Computed values

KSrTaO₄ (I4mm, No. 107) by r2SCAN => net magnetic moment μ 0.00 μB per atom
TlLaTeSe (P3m1, No. 156) by r2SCAN => net magnetic moment μ 0.00 μB per atom
TaV (R3̄m, No. 166) by r2SCAN+rVV10 => net magnetic moment μ 0.00 μB per atom
YTeBr (Pmmn, No. 59) by rev-vdW-DF2 => net magnetic moment μ 0.00 μB per atom
PrCoSi (P4/nmm, No. 129) by r2SCAN (remark: 4f moments left out) => net magnetic moment μ 0.00 μB per atom
PbI₂ (P6₃/mmc, No. 194) by r2SCAN+rVV10 => net magnetic moment μ 0.00 μB per atom
Hg₂SiO₄ (Fddd, No. 70) by r2SCAN => net magnetic moment μ 0.00 μB per atom
Pb₃BrF₅ (R3m, No. 160) by r2SCAN => net magnetic moment μ 0.00 μB per atom
Ca₄P₆N₁₂Te (I4̄3m, No. 217) by r2SCAN => net magnetic moment μ 0.00 μB per atom
RbNi₂As₂ (I4/mmm, No. 139) by r2SCAN => net magnetic moment μ 0.00 μB per atom
CaPb(BO₃)₂ (R3̄, No. 148) by r2SCAN+rVV10 => net magnetic moment μ 0.00 μB per atom
SrZrTeO6 (P312) by r2SCAN+rVV10 => net magnetic moment μ 0.00 μB per atom